Simulation summary

At the PET-OMat-S (machine-learned potential) level, Ta₄ReWMnV (No. 25) shows a bulk modulus B of 229 GPa.